DFT results

crystal, case, theory, remark, result
pristine monoclinic HfO2(-111), "Si atom (in Cl2Si; bonded to 2 Cl, and to 2 O of the surface) of the adsorbed product of the step SiCl3* → SiCl2* + Cl* (earlier: Si2Cl6 dissociates at its bond to SiCl3; SiCl3 = trichlorosilyl), surface coverage 0.76 nm⁻²", PBEsol ΔSCF on r2SCAN+rVV10 geometries, "its lab check passed, but had no case like this; the product may have lower forms", BE(Si 2p3/2) relative to E_vac of the surface prior to adsorption (single-line experimental calibration) 108.09 eV
"hydroxylated monoclinic ZrO2(-111), with 4.5 bridging OH per nm²", "Si atom (bonded to C and 2 Cl, and to 2 O of the surface) of intact adsorbed Si(nPr)Cl3, coverage 0.75 per nm²", r2SCAN ΔSCF on r2SCAN+rVV10 geometries, "its lab check passed, but had no case like this; partly dissociated, with a bond stretched by over 18%; at best metastable, as a reacted form is lower; a bond of the surface opens", BE(Si 2p3/2) relative to E_vac of the surface prior to adsorption (single-line experimental calibration) 107.04 eV
amorphous Si3N4 with 4.3 NH2 and 4.3 NH per nm², "Si atom (in a molecule with no bond to the surface; bonded to 2 N and 2 C) of intact adsorbed SiMe2(NMe2)2, coverage 0.86 per nm²", HSE06 ΔSCF on r2SCAN+rVV10 geometries, "its lab check passed, but had no case like this; one small patch, and a learned potential made the glass; the surface is metastable, as it has a lower form", BE(Si 2p3/2) relative to E_vac of the surface prior to adsorption (single-line experimental calibration) 105.39 eV; Si 2p3/2 chemical shift referenced to the substrate's own Si 2p3/2 line 0.13 eV
"bare Si(111), with adatoms and rest atoms (2×2)", "surface Si atom (bonded to 5 Si; 1.1 Å below the adsorbate-free surface's top heavy atom) beside reacted AlMe3 (split into C2H6Al (on Si) and CH3 (on Si)), coverage 0.65 per nm²", HSE06 ΔSCF on r2SCAN+rVV10 geometries, "its lab check passed, but had no case like this; the real surface's full reconstruction is left out; other products may be lower", BE(Si 2p3/2) relative to E_vac of the surface prior to adsorption (single-line experimental calibration) 104.71 eV; Si 2p3/2 chemical shift referenced to the substrate's own Si 2p3/2 line 0.61 eV